We ran DFT-r2SCAN on Zn diffusion along the coincidence interface of Cu(001) with TiN(001) (13:9 lattice match, 33.7° rotation, strains of 1.5% and 1.5% in TiN) (remark: this method missed its lab check; an idealized interface) and found that its energy barrier for migration along [110] of the pair formed by Zn on a Cu site and a Cu vacancy is 0.71 eV, its energy barrier for migration along [-110] of the pair formed by Zn on a Cu site and a Cu vacancy is 0.71 eV, its activation energy for migration of the Zn interstitial or interstitialcy along [110] is 1.08 eV and its activation energy for migration of the Zn interstitial or interstitialcy along [-110] is 1.08 eV.